DFT results

melt-quenched amorphous InGaZnO$_4$ (quench rate 270 K/ps), O atom (bonded to 1 In, 2 Ga and 1 Zn; 2.51 Å from the defect) at an O vacancy holding two H (charge +2; as one H on metal and a hydroxyl; the missing O was bonded to 1 In, 1 Ga and 2 Zn; nearest metals Ga at 1.8 Å, Zn at 2.1 Å, In at 2.3 Å, Zn at 2.5 Å and Zn at 3.3 Å)
functional: r²SCAN
remark: not checked against measurements; a learned potential made the glass; without the cell's charged background, about 0.2 eV higher per unit of positive charge; with the core hole its sign may differ
initial-state contribution to the O 1s binding energy shift from the average over O atoms in the defect-free film: 0.06 eV
initial-state O 1s core-level shift (CLS) from the same atom's binding energy in the pristine structure: -0.27 eV

reaction of adsorbed Si$_3$H$_8$ with adsorbed F to form adsorbed SiH$_3$SiH$_2$SiH$_2$ and adsorbed HF on the Si-terminated (10$\bar{1}$2) facet of NbSi$_2$
functional: harmonic transition-state theory on r2SCAN+rVV10//rev-vdW-DF2
remark: the same calculation in rev-vdW-DF2 missed its lab check on barriers; a lower path, on which other bonds change too, may exist; only an estimate, as no saddle converged
base-10 logarithm of the per-site forward rate constant in s⁻¹ at 200 °C and unit coverages: -5.7
base-10 logarithm of the per-site forward rate constant in s⁻¹ at 300 °C and unit coverages: -2.4
base-10 logarithm of the per-site forward rate constant in s⁻¹ at 400 °C and unit coverages: 0.0
log10 k$_b$ (s⁻¹ per site, unit coverages) at 300 °C: 3.9

amorphous Al$_2$O$_3$ with 7.2 OH per 100 Å² of surface, reaction [C5H7O2]* + AlMe2(OiPr) → Me* + [C5H7O2]AlMe(OiPr)* (AlMe2(OiPr) = isopropoxodimethylaluminium) at a full inhibitor layer of acetylacetone (enol) (bound by Hacac + OH* → C5H7O2* + H2O; 3.6 per nm²), less one molecule per cell,, simulation cell cross-section 1.11 nm²
functional: HSE06-D3(BJ)//r2SCAN+rVV10
remark: not checked against measurements; one patch of a glass that a learned potential made; the slab has a lower form
energy of the adsorbed products relative to the separated reactants: -0.87 eV

two-atom system of uncharged H and Cr in free space, lowest electronic state found, positive when Cr carries the partial positive charge
functional: scalar-relativistic r2SCAN
dipole at 0.05 Å internuclear separation: 0.35 D
dipole at 0.07 Å internuclear separation: 0.45 D
dipole at 0.1 Å internuclear separation: 0.35 D
dipole at 0.125 Å internuclear separation: 0.23 D
dipole at 0.15 Å internuclear separation: 0.24 D
dipole at 0.2 Å internuclear separation: 0.22 D

aqueous cleavage of the Si-O bond of Si(CH2NH2)(OH)2-OSiH3 (a cluster model of a low-k film or a silane's monolayer) by water, model with 3 extra explicit waters, reacting associatively in pure water
functional: B3LYP-D4/C-PCM
remark: this method missed its lab check
free energy difference at 25 °C between the two points that fix the ωB97M-V barrier (upper minus lower): 66.0 kJ mol⁻¹

SiO$_2$(101) (α-cristobalite, single SiOH: 4.9 nm⁻²), O atom (in C9H17HfN2O3; bonded to O and C; accepting an H bond from O) of the adsorbed product of the step O-Hf(C5H5)(NMe2)2* + O3 → O-Hf(NMe2)2(C5H5O3)* (earlier: HfCp(NMe2)3 binds at O-H and loses NMe2 as HNMe2), surface concentration Γ = 0.61 nm⁻²
functional: r2SCAN ΔSCF on r2SCAN+rVV10 geometries
remark: its lab check passed, but had no case like this; the product may have lower forms
initial-state contribution to the substrate-referenced oxygen 1s binding-energy shift: 1.86 eV

reaction Ti(N(CH3)2)2Cl2(g) + Si3H8(g) → TiSi2(s) + 2 CH3NCH2(g) + SiCl2(g) + 5 H2(g)
functional: RPBE//rev-vdW-DF2
remark: this method missed its lab check, putting depositions too far uphill
electronic energy of reaction: 3.75 eV
ΔG$_{rxn}$ (200 °C, each gas at 1 bar): -0.19 eV
ΔG$_{rxn}$ (300 °C, each gas at 1 bar): -0.89 eV
ΔG$_{rxn}$ (400 °C, each gas at 1 bar): -1.59 eV

Ru in place of one W atom 2.2 Å below the W(110) surface
functional: BEEF-vdW on rescaled rev-vdW-DF2 geometries
remark: the same calculation in rev-vdW-DF2 missed its lab check on pure metals
substitutional formation energy E$_{form}$ (Ru supplied by solid ruthenium, W removed to solid tungsten): 0.77 eV
segregation energy relative to the equivalent site 4.4 Å below the surface (negative if this site is favored): 0.01 eV

rhodium silicide (RhSi) in Pnma, orthorhombic, random distribution of Si on the Rh sublattice, 24% of Rh sites, equivalent to 12.0 per 100 total lattice sites
functional: LDA on PBEsol geometries
remark: a cell changed shape, which a film might not allow
electronic density of states at the Fermi energy, N(E$_F$): 0.28 states/(eV atom)

CH$_3$O adlayer on the Mo(321) surface, cell cross-section 1.11 nm^2
functional: RPBE//rev-vdW-DF2
remark: the surface itself rearranges; at best metastable in rev-vdW-DF2; a forced packing, past saturation
ΔE$_f$ per adsorbate at θ = 14.4 nm⁻² (ref. CH$_4$(g), H$_2$O(g), H$_2$(g)): 1.79 eV

SiO$_2$ on (001) silicon, O atom (bonded to 2 Si at 1.58 to 1.81 Å with an angle of 139°; 0.0 Å from the defect's centre; 4.0 Å into the amorphous SiO2 from the interface) at an O dangling bond (backed by one Si) (charge -1; 4.0 Å into the amorphous SiO2 from the interface) in a stack
functional: r2SCAN ΔSCF on HSE06 geometries
remark: atoms' shifts narrowly missed their lab check; one small model of the interface
O 1s BE shift vs. the same atom without the defect: -2.50 eV

CH3CHCH2 adsorbed on Ru(0001)
functional: RPBE//rev-vdW-DF2
remark: the same calculation in rev-vdW-DF2 missed its lab check
adsorption energy (negative values indicate binding): -0.36 eV
formation energy referenced to gas-phase CH$_4$ and H$_2$: 2.68 eV

polar orthorhombic ZrO$_2$ (space group 29) with cation-site B at 6.25% and compensating O vacancies on 1.56% of the O sublattice, unstressed, one Zr$_{30}$B$_2$O$_{63}$ special quasi-random structure, single-domain, long axis labelled 1, positive 3 along the polarization relative to the fluorite parent phase
functional: r2SCAN+rVV10
remark: not checked against measurements
elastic stiffness coefficient c44 (Voigt notation): 71 GPa
elastic stiffness coefficient c55 (Voigt notation): 76 GPa
elastic stiffness coefficient c66 (Voigt notation): 107 GPa

bare anatase TiO2(101), reaction Ti(hfac)2* + Hhfac(g) → Ti(hfac)3* + H* (on O) at a top Ti atom (originally bonded to 5 O), 1.55 nm² cell
functional: rev-vdW-DF2//r2SCAN+rVV10
remark: not checked against measurements; a state may be metastable; crowded by its periodic images; the last uptake includes an O atom's return to its site
reaction energy of the ligand's uptake: -1.14 eV

the gas-phase dissociative electron attachment e⁻ + MgH(OEt) → Mg(OEt)⁻ + H
functional: ωB97M-V//ωB97X-D3(BJ)
remark: not checked against measurements
0 K thermochemical limit for the reaction: 1.81 eV

pristine (100) surface of TiN, MoF6 adsorbed on a full inhibitor layer of acetic acid (bound by AcOH → C2H3O2* + ½ H2; 5.6 per nm²), simulation cell cross-section 1.78 nm²
functional: transition-state theory on rev-vdW-DF2//r2SCAN+rVV10
remark: not checked against measurements; each molecule is taken to wait as the bound ion; its electronic state is in doubt; the adsorbed precursor is ionized, so this holds only at about one per cell; with estimated vibrations
Arrhenius activation energy for molecular desorption (400 °C): 1.26 eV
log10 of the molecular desorption rate constant in s⁻¹ at 250 °C: 3.1
log10 of the molecular desorption rate constant in s⁻¹ at 400 °C: 5.9
log10 of the molecular desorption rate constant in s⁻¹ at 550 °C: 7.6